Task: estimate the DFT-PBE result for InGa4As5 in I-4.
Answer: average electron effective mass 0.02 m_e

Experiment gives VO2 (P21/c) a formation enthalpy of -341.1 kcal/mol for V2O4 (α, 298 K).
Task: estimate the DFT-PBEsol result for VO2 in P2_1/c, monoclinic (remark: doubtful: it includes the strain energy of another functional's geometry).
Answer: formation energy -2.58 eV per atom

Q: What does vdW-DF-cx give for ZrTi2VC4 in Pmmm, orthorhombic?
A: The DOS within ~0.2 eV of EF is 0.311 states/eV per atom.

Task: estimate the DFT-PBE result for Ag2HfMoF12 in Cmmm (+1% uniaxial strain along [010]) (remark: doubtful: the gap is so narrow that the bands may be crossed or inverted).
Answer: calculated VBM–CBM gap 0.06 eV